DFT results

DFT-PBEsol gives B$_{4}$P$_{3}$Sb (space group No. 38) a bulk modulus B$_{0}$ of 147 GPa.
DFT-PBEsol gives HfMgTi2Sb2 (space group I4mm) (on the lattice of HfMgTi2Bi2) a bulk modulus B$_{0}$ of 67 GPa.